Calculated properties

Compound, Space group, Case, Method, Remark, Result
cubic HfNiCuIn, "F-43m, no. 216", "titanium replacing hafnium (TiHf), site fraction 1/8", BLYP, doubtful: it includes the strain energy of another functional's geometry, substitution energy 0.29 eV
monoclinic ScTl₂SbTe₄, "P2/m, no. 10", -, MS1, -, computed largest gap near EF 0.232 eV; computed E_gap (HOMO-LUMO) 0.232 eV
Pb5CdSe3Te3, P1, "Sb substituting for Te (next to 1 Cd and 5 Pb), 1 in 6", r2SCAN, -, lattice parameter a 4.391 Å; unit-cell parameter b 7.695 Å; lattice constant c 11.76 Å; avg. dopant–NN distance (6 neighbors) 3.118 Å; ΔV_atom/V_atom -0.558 %
monoclinic ordered Zr₀.₅Ti₀.₅O₂ (001), "P2₁, no. 4", 5.1 Å thick film, PBEsol, -, surface energy per unit area 2.31 J/m^2
NbInS₂, -, "thin (11-20)-oriented layer, t ≈ 8 Å, outermost Nb atoms replaced with Ta", PBEsol, -, workfunction 4.14 eV
monoclinic Y₃Fe₂Ge₇, "P2/m, no. 10", "antimony replacing germanium (SbGe) (site 4 of 4), site fraction 1/14", HSE06, "doubtful: the average over energy may be far from the value at the Fermi level itself, and can even change the other way", N(E) within ~0.4 eV of EF 0.432 states/eV per atom
Sr2NH, R-3m, "(11-20) surface, 13.2 Å film", r2SCAN, -, E_vac − E_CBM 1.24 eV
cubic ScIrCoGa (110), "F-43m, no. 216", 10.7 Å thick film, r2SCAN, doubtful, surface energy per unit area 1.69 J/m^2